{"formula": "amorphous InGaZnO4", "case": "In atom (neighbours O at 2.14, 2.16, 2.18, 2.19, 2.23 and 2.27 Å; nearest metal Zn at 3.08 Å; 6.01 Å from the defect) at an O vacancy (charge +1; the missing O was bonded to 2 In, 1 Ga and 1 Zn; nearest metals Zn at 2.2 Å, In at 2.3 Å, In at 2.3 Å, Ga at 2.5 Å and Zn at 3.3 Å)", "xc": "HSE06 on r2SCAN geometries", "remark": "a learned potential made the glass; the structure isn't a minimum in HSE06; it may ionize in a larger cell; this form is never the stable one in HSE06", "local s spin magnetization inside the PAW sphere [electrons]": 0.002, "p-electron spin moment of the atom within its PAW sphere [electrons]": 0.001, "d-orbital spin population in the atom's PAW sphere [electrons]": 0.000}